Calculated properties

crystal & space group & functional & atomic volume [Å^3/atom] \\
\hline
LaLuTa2O8 & C2, no. 5 & r2SCAN & 12.8 \\
Ca9Te2Se & C2/m, no. 12 & BEEF-vdW & 39.6 \\
K2ThSnSeS3 & Pm & r2SCAN & 29.0 \\
Rb4GaI5 & I4, no. 79 & r2SCAN & 48.2 \\
Zr2V2SnGe & Imma, no. 74 & optPBE-vdW & 18.5 \\
ScPdP & P-62m, no. 189 & vdW-DF-C09 & 15.6 \\
MgSnS2 & P3m1 & SCAN & 24.7 \\
SrPdZnGa2 & I-4m2, no. 119 & GAM & 21.8 \\